First-principles data

crystal; symmetry; system; method; result
cubic LaGaO3; -; -; PBE; m_e* 0.58 m_0
BiSbTe3; -; two-dimensional (2D) nanosheet, bilayer, 180° twist, Te on top of Sb; PBEsol+D3(BJ); valence band maximum below the vacuum level 4.86 eV
Cr2RhCo; Fm-3m; -; PET-OMat-S (machine-learned potential); volume per atom 12.8 Å3/atom
Bi2S3; -; two-dimensional (2D) nanosheet, bilayer, parallel stacking, S over Bi; r2SCAN+D3(BJ); valence band maximum below the vacuum level 6.40 eV
AuCuPd; P2/c; 2/2 superlattice; PBEsol; mean density of states in a window of roughly ±0.4 eV centred on E_F 0.415 states/eV per atom
Ba2SnGeO6; P4/mmm; 2/2 superlattice; MACE-MPA-0 (machine-learned potential); volume per atom 13.7 Å3/atom
HfTiZr2N4; Pmm2; 2/2 superlattice; PBEsol; mean density of states in a window of roughly ±0.4 eV centred on E_F 0.281 states/eV per atom
Na6ZnAl2; C2/m; -; r²SCAN; mean density of states in a window of roughly ±0.4 eV centred on E_F 0.422 states/eV per atom